Calculated properties

## substrate-free HfO₂ film with a thickness of 4 cation layers, cut parallel to the (001) plane of the polar Pca21 crystal, P ∥ c, 1×2 cell, 1 O²⁻ moved (P− face → P+ face) per 52 Å²
HSE06 on r²SCAN+rVV10 geometries results
remark: not checked against measurements; it may have no barrier to the lower form; only metastable; the k-mesh can miss a band edge
ionization potential (IP) on the positive-polarization side: 7.23 eV
IE of the P⁻ face: 8.13 eV
electron affinity of the positive polar surface: 2.83 eV
E_vac − E_CBM at the negative polar face: 3.73 eV
calculated energy gap (counting any surface states): 4.40 eV

## a free-standing (-111) film of 3 cation layers cut from monoclinic (P21/c) Hf0.5Zr0.5O2, Hf and Zr in alternate planes, with 4 × (O replaced by 2 F) on each face per 44 Å² cell
one-shot HSE06 on r²SCAN+rVV10 orbitals and geometries results
remark: this method missed its lab check; the k-mesh can miss a band edge
ionization energy (IE) from the bulk VBM to the higher of the two faces' vacuum levels: 10.32 eV
ionisation potential from the bulk valence band maximum at the lower-vacuum-level face: 10.28 eV